At the r²SCAN+rVV10 level, RbCrF4 [P4/mbm] shows a magnetic moment of 0.00 Bohr magnetons per atom. At the r2SCAN level, TlAsO3 [R-3, #148] (no spin) shows a calculated density of 6.46 g/cc and an E_coh of 3.95 eV/atom.